First-principles data

the reaction Rh(EtCp)(chd)* → Rh(EtCp)* + chd* on Rh(211) precovered with 7.9 NH per nm² (1.78 nm² cell, chd: 1,3-cyclohexadiene) was studied in harmonic transition-state theory on rev-vdW-DF2 (remark: this method missed its lab check on clean surfaces' barriers; may be too fast, as any rise to the separated fragments isn't counted), where its log10 of the forward rate constant in s⁻¹ (200 °C) equals 1.6, its log10 of the forward rate constant in s⁻¹ (300 °C) equals 3.3 and its log10 of the forward rate constant in s⁻¹ (400 °C) equals 4.5. the reaction CH3CH2OH* → CH3CHOH* + H* on Ir(111) precovered with 1.9 (MeCp) per nm² (1.61 nm² cell) was studied in harmonic transition-state theory on RPBE//rev-vdW-DF2 (remark: the reactant is unbound in this method, so this means little), where its log10 of the forward rate constant in s⁻¹ (200 °C) equals 6.5, its log10 of the forward rate constant in s⁻¹ (300 °C) equals 7.6 and its log10 of the forward rate constant in s⁻¹ (400 °C) equals 8.3.